Simulation summary

With PBE, we obtain for ordered Ga0.5Sc0.5N [Cm, monoclinic] (same cell size and shape as GaAlN2) a mean distance to the closest neighbouring atom of 1.904 Å and a ⟨d⟩ from the Sc site to its 4 NNs of 1.987 Å.
Calculations on KScSn2O6 [Amm2] (on the lattice of KScTi2O6) with r2SCAN yield a mean distance to the closest neighbouring atom of 2.028 Å and a ⟨d⟩ from the Sn site to its 6 NNs of 1.971 Å.
Calculations on cubic SrTiO3 (-4.5% [111] uniaxial strain, lateral dimensions fixed) with LDA yield a mean distance to the closest neighbouring atom of 2.052 Å, a minimum distance from O to its nearest neighbors of 1.902 Å and a distance from O to its farthest first-shell neighbor of 1.902 Å.
Calculations on YSc2N3 [P-3m1] (-2.4% biaxial strain in the (0001) plane, other dimensions held) with PBE yield a mean distance to the closest neighbouring atom of 2.273 Å, a minimum distance from N to its nearest neighbors of 2.256 Å and a distance from N to its farthest first-shell neighbor of 2.355 Å.
Calculations on O6 Sr2 Ta1 Ti1 [P4/mmm, tetragonal] (under +1.5% shear between [110] and [001]) with PBEsol yield a mean distance to the closest neighbouring atom of 2.124 Å, a minimum distance from Ta to its nearest neighbors of 1.984 Å and a distance from Ta to its farthest first-shell neighbor of 1.986 Å.
With rev-vdW-DF2, we obtain for ordered In0.5Ga0.5Se [P3m1, trigonal] (+3% [11-20] uniaxial strain, lateral dimensions fixed) a mean distance to the closest neighbouring atom of 2.581 Å, a minimum distance from In to its nearest neighbors of 2.641 Å and a distance from In to its farthest first-shell neighbor of 2.806 Å.
With PBE, we obtain for SrC2-II (-3% [001] uniaxial strain, lateral dimensions fixed) a mean distance to the closest neighbouring atom of 1.752 Å, a minimum distance from Sr to its nearest neighbors of 2.738 Å and a distance from Sr to its farthest first-shell neighbor of 2.979 Å.
Calculations on Al1 N1 (same cell size and shape as WN) with PBE yield a mean distance to the closest neighbouring atom of 1.778 Å and a ⟨d⟩ from the Al site to its 4 NNs of 1.999 Å.
Calculations on a 2D slab of Ga4 S1 Se1 Te2 (under an in-plane biaxial strain of +2.4%) with LDA yield a mean distance to the closest neighbouring atom of 2.458 Å, a thickness excluding van der Waals radii of 5.030 Å, a minimum distance from Te to its nearest neighbors of 2.623 Å and a distance from Te to its farthest first-shell neighbor of 2.667 Å.
Calculations on a 2D slab of ordered Hf0.5Zr0.5Se3 (under an in-plane biaxial strain of +2%) with PBEsol yield a mean distance to the closest neighbouring atom of 2.551 Å, a thickness excluding van der Waals radii of 6.047 Å, a minimum distance from Zr to its nearest neighbors of 2.732 Å and a distance from Zr to its farthest first-shell neighbor of 2.884 Å.
Calculations on Ba2 O6 Ti1 Zr1 [Pmm2, orthorhombic] ((001) in-plane biaxial strain of -3%, no out-of-plane cell relaxation) with PBEsol yield a mean distance to the closest neighbouring atom of 2.098 Å, a minimum distance from Ti to its nearest neighbors of 1.832 Å and a distance from Ti to its farthest first-shell neighbor of 1.996 Å.
Calculations on Ag1 Pt1 Ta3 W3 [Pmmm, orthorhombic] ((001) in-plane biaxial strain of -2.25%, no out-of-plane cell relaxation) with r2SCAN yield a mean distance to the closest neighbouring atom of 2.733 Å, a minimum distance from Pt to its nearest neighbors of 2.734 Å and a distance from Pt to its farthest first-shell neighbor of 3.356 Å.
Calculations on SiGe3O8 [C2] (+3% uniaxial strain along [100], other dimensions held) with PBEsol yield a mean distance to the closest neighbouring atom of 1.699 Å, a minimum distance from O to its nearest neighbors of 1.628 Å and a distance from O to its farthest first-shell neighbor of 1.758 Å.
Calculations on ZrSiO4 [Imm2] (on the lattice of GeSiO4) with PBE yield a mean distance to the closest neighbouring atom of 1.689 Å and a ⟨d⟩ from the Zr site to its 4 NNs of 1.945 Å.
With PBE, we obtain for Ta3AlC2 MAX phase ((0001) in-plane biaxial strain of -2.25%, no out-of-plane cell relaxation) a mean distance to the closest neighbouring atom of 2.282 Å, a minimum distance from Ta to its nearest neighbors of 2.168 Å and a distance from Ta to its farthest first-shell neighbor of 2.194 Å.
With PBEsol, we obtain for Ag3PO3 [R3c] (on the lattice of Ag3AsO3) a mean distance to the closest neighbouring atom of 1.928 Å and a ⟨d⟩ from the P site to its 3 NNs of 1.574 Å.
With PBEsol, we obtain for As1 Ca2 Cl1 [P3m1, trigonal] ((0001) in-plane biaxial strain of +3%, no out-of-plane cell relaxation) a mean distance to the closest neighbouring atom of 2.852 Å, a minimum distance from As to its nearest neighbors of 2.877 Å and a distance from As to its farthest first-shell neighbor of 2.995 Å.
Calculations on a 2D slab of Br6 Fe1 V1 (under an in-plane biaxial strain of +1.6%) with PBEsol (remark: not the ground state) yield a mean distance to the closest neighbouring atom of 2.498 Å, a thickness excluding van der Waals radii of 2.856 Å, a minimum distance from Br to its nearest neighbors of 2.492 Å and a distance from Br to its farthest first-shell neighbor of 2.539 Å.
Calculations on WMo5 [C2/m] (+3% biaxial strain in the (100) plane, other dimensions held) with r2SCAN yield a mean distance to the closest neighbouring atom of 2.742 Å, a minimum distance from W to its nearest neighbors of 2.746 Å and a distance from W to its farthest first-shell neighbor of 2.815 Å.
With PBEsol, we obtain for Cl6 K5 Rb1 [C2/m, monoclinic] ((100) in-plane biaxial strain of +2.25%, no out-of-plane cell relaxation) a mean distance to the closest neighbouring atom of 3.157 Å, a minimum distance from Cl to its nearest neighbors of 3.133 Å and a distance from Cl to its farthest first-shell neighbor of 3.262 Å.
Calculations on S5 Se3 V1 W3 [P3m1, trigonal] ((0001) in-plane biaxial strain of +3%, no out-of-plane cell relaxation) with rev-vdW-DF2 yield a mean distance to the closest neighbouring atom of 2.467 Å, a minimum distance from V to its nearest neighbors of 2.366 Å and a distance from V to its farthest first-shell neighbor of 2.522 Å.
With PBEsol, we obtain for Nb1 O5 Ta1 [P2/m, monoclinic] (under +3.38% shear between [010] and [100]) a mean distance to the closest neighbouring atom of 1.893 Å, a minimum distance from Nb to its nearest neighbors of 1.845 Å and a distance from Nb to its farthest first-shell neighbor of 2.209 Å.
Calculations on a sheet of TiSe2 (-1% biaxial strain in its plane) with PBE yield a mean distance to the closest neighbouring atom of 2.559 Å, a thickness excluding van der Waals radii of 3.138 Å, a minimum distance from Ti to its nearest neighbors of 2.559 Å and a distance from Ti to its farthest first-shell neighbor of 2.559 Å.
Calculations on Fe2 Mn1 Ni8 Pd1 [P4mm, tetragonal] (+1.5% [001] uniaxial strain, lateral dimensions fixed) with PBE yield a mean distance to the closest neighbouring atom of 2.528 Å, a minimum distance from Pd to its nearest neighbors of 2.550 Å and a distance from Pd to its farthest first-shell neighbor of 2.616 Å.
With PBE, we obtain for a 2D slab of Ni1 S3 Sb1 a mean distance to the closest neighbouring atom of 2.361 Å, a thickness excluding van der Waals radii of 2.884 Å, a length of lattice vector a of 6.326 Å and a ⟨d⟩ from the Sb site to its 4 NNs of 2.702 Å.
Calculations on CaNi2Se4 [Fd-3m] (on the lattice of CaMn2Se4) with PBE yield a mean distance to the closest neighbouring atom of 2.618 Å and a ⟨d⟩ from the Ni site to its 6 NNs of 2.575 Å.
With PBEsol, we obtain for As1 Br2 K1 Sr2 [P-6m2, hexagonal] (same cell size and shape as KSr2AsI2) a mean distance to the closest neighbouring atom of 3.283 Å and a ⟨d⟩ from the Br site to its 6 NNs of 3.469 Å.
Calculations on Bi2 S1 Sb2 Se3 Te2 [Pm, monoclinic] (under +2.25% shear between [100] and [010]) with PBE+D3(BJ) yield a mean distance to the closest neighbouring atom of 2.842 Å, a minimum distance from Se to its nearest neighbors of 2.798 Å and a distance from Se to its farthest first-shell neighbor of 2.886 Å.
With PBEsol, we obtain for a 2D slab of S1 Se1 Zr1 (same cell size and shape as TiSSe) a mean distance to the closest neighbouring atom of 2.545 Å, a thickness excluding van der Waals radii of 3.304 Å and a ⟨d⟩ from the Zr site to its 6 NNs of 2.571 Å.
Calculations on β-LiAl [Fd-3m, cubic] with PBEsol (remark: doubtful) yield a mean distance to the closest neighbouring atom of 2.737 Å, a length of lattice vector a of 6.321 Å and a ⟨d⟩ from the Al site to its 8 NNs of 2.737 Å. As measured, it has a = 6.37 Å (δ, cubic).
Calculations on ordered W0.5Mo0.5O3 [Pmma, orthorhombic] ((100) in-plane biaxial strain of +2%, no out-of-plane cell relaxation) with PBE yield a mean distance to the closest neighbouring atom of 1.830 Å, a minimum distance from O to its nearest neighbors of 1.711 Å and a distance from O to its farthest first-shell neighbor of 1.947 Å.
With PBEsol, we obtain for AuCu3Ge4 [P2/m] (on the lattice of AuCu3Sn4) a mean distance to the closest neighbouring atom of 2.610 Å and a ⟨d⟩ from the Ge site to its 6 NNs of 2.735 Å.